Calculated properties

Compound & Symmetry & Case & Method & Remark & Result \\
\hline
monoclinic HfO2 & P21/c & Ca on Hf's site next to interstitial H, charge 0, spin 1/2, about C1 symmetry, nucleus: Hf with 7 O at 2.05 to 2.28 Å, 2.12 Å from the atom with the most spin & r2SCAN on HSE06 geometries & this charge is never the stable one & net spin within the atom's Voronoi cell -0.008 electrons \\
hydroxylated monoclinic ZrO2(-111) surface (4.5 bridging OH/nm²) & - & C atom (bonded to 3 H and C; C-C 1.54 Å; one of 2 alike) of intact adsorbed AlEt3, coverage 0.75 per nm² & r2SCAN+rVV10 & a bond of the surface opens & smallest bonded C–H distance 1.09 angstrom; longest C–H bond length 1.10 angstrom; perpendicular height above the outermost heavy atom of the adsorbate-free substrate 3.9 angstrom \\
thermal ALD of Rh on Rh(100) from [RhCl(PF3)2]2, then CH3OH & - & doses: 10 Pa for 2 s then 100 Pa for 10 s, with 5 s purges & a mean-field microkinetic model on r2SCAN+rVV10//rev-vdW-DF2 (worse than guessing on published processes) & this model missed its lab check; self-limited growth, with solid C favoured & net Rh GPC at 200 °C 6.4 atoms/nm²; net Rh GPC at 400 °C 1.7 atoms/nm² \\
amorphous In-Zn-O with In:Zn = 2:1 & - & In atom (bonded to 6 O; 3.58 Å from the defect) at an O vacancy with one H 3.7 Å away (charge -1; as H on metal; the missing O was bonded to 1 In and 2 Zn; the metals nearest to the vacant site are Zn at 1.7 Å, In at 1.8 Å, Zn at 1.8 Å, Zn at 3.0 Å and In at 3.4 Å) & LAK on r2SCAN geometries & such values missed their lab check, which had only other elements; a learned potential made the glass; it may ionize in a larger cell; metals trap two of the electrons, and in HSE06 such forms are almost never as stable as charge +1 & QCC C_Q for In-115 -150 MHz \\
wurtzite AlN & P63mc & Be on Al's site next to Hf on Al's site, charge -1, spin 1/2, about C1 symmetry, nucleus: Hf with 5 N at 2.00 to 2.74 Å, part of the defect and with the most spin & HSE06 & - & net spin within the atom's Voronoi cell 0.393 electrons; site-projected net spin of s character (PAW sphere) 0.004 electrons; spin-up minus spin-down p occupation in the atom's PAW sphere 0.011 electrons; d-orbital spin population in the atom's PAW sphere 0.267 electrons \\
polar orthorhombic Hf0.5Zr0.5O2 (space group Pca2_1) with 6.25% of the cations replaced by Ba and 12.5% by Nb & - & stress-free, one quasi-random Hf13Zr13Nb4Ba2O64 cell, uniform polarization reversal with the polar and spacer layers swapping roles & r2SCAN+rVV10 & another path to the same state is lower & transition-state cell volume normalised by the number of cation sites 36.65 Å³; computed band gap Eg (at the transition state) 3.15 eV \\
ZrC & Fm-3m & vacancy-mediated migration of silver, on C's site, paired with a vacancy of C, rich limits set by the pure elements or spontaneous vacancies, ignoring other compounds & PBEsol on r2SCAN geometries & the same calculation in r2SCAN missed its lab check; diffusion in real samples may be far faster & diffusion activation energy at the equilibrium vacancy concentration under Zr-rich conditions 3.11 eV; diffusion activation energy at the equilibrium vacancy concentration under C-rich conditions 4.08 eV \\
InGaZnO4 glass & - & reaction Ga-O + NH3 → Ga-NH2 + H-O of one molecule with one Ga-O bond, at one 1.84 Å bond picked as typical, with the attacked Ga bonded to 4 O, and the leaving O to 2 Ga and 1 Zn at angles of 111° and 113° to the bond & r2SCAN on r2SCAN+rVV10 geometries & the same calculation in r2SCAN+rVV10 missed its lab check on reaction energies; a learned potential made the glass; other bonds change too; the search is unsure in glasses with a metal; the attacked bond doesn't fully break & energy of the product minus that of the free molecule plus the empty glass 2.14 eV \\